Crystal & Space group & Functional & Remark & Result \\
\hline
Ca$_2$LaO$_6$Ta & R$\bar{3}$ & vdW-DF-C09 & - & directionally averaged hole effective mass (harmonic mean) 2.992 m₀ \\
Br$_2$ClI$_6$Sc$_3$ & Cm & LDA & doubtful & directionally averaged hole effective mass (harmonic mean) 1.768 m₀ \\
BeMg$_3$Se$_4$ & P$\bar{4}$3m & LDA & - & directionally averaged hole effective mass (harmonic mean) 0.510 m₀; G$_{Hill}$ 20.95 GPa; Young's modulus (Voigt–Reuss–Hill average) 56.09 GPa; maximum phonon frequency at Γ (simulation cell) 452.8 cm⁻¹; MgSe–BeSe mixing energy (F$\bar{4}$3m endmembers as reference) 42.86 meV per atom; Poisson's ratio (Voigt–Reuss–Hill average) 0.339 \\
AgS$_3$ScSr & Cmcm & r²SCAN & - & directionally averaged hole effective mass (harmonic mean) 0.607 m₀ \\
Al3AsSb2 & I-4m2 & WC & - & directionally averaged hole effective mass (harmonic mean) 0.184 m₀ \\
Na2HOBr & P2_1/m & mTASK & doubtful & directionally averaged hole effective mass (harmonic mean) 1.389 m₀ \\
Al$_3$Ga$_2$InSb$_6$ & Pmm2 & AM05 & - & directionally averaged hole effective mass (harmonic mean) 0.086 m₀ \\
AlAs$_3$GaIn & Pmm2 & PBEsol & - & directionally averaged hole effective mass (harmonic mean) 0.095 m₀; G$_{Hill}$ 35.39 GPa; Young's modulus (Voigt–Reuss–Hill average) 89.92 GPa; Poisson's ratio (Voigt–Reuss–Hill average) 0.270; theoretical Vickers hardness (H$_v$, empirical model) 5.344 GPa \\
Al$_2$As$_3$GaInSb & Cm & PBEsol & doubtful: the gap is so narrow that the bands may be inverted & directionally averaged hole effective mass (harmonic mean) 0.078 m₀ \\
GeI$_6$TlY & P312 & mBEEF & - & directionally averaged hole effective mass (harmonic mean) 2.521 m₀ \\
B$_2$Ba$_3$O$_6$P$_2$Sr$_3$ & P$\bar{6}$m2 & PBEsol & doubtful & directionally averaged hole effective mass (harmonic mean) 0.907 m₀ \\
AgGaGeO$_4$ & I$\bar{4}$ & r²SCAN & doubtful & directionally averaged hole effective mass (harmonic mean) 3.270 m₀ \\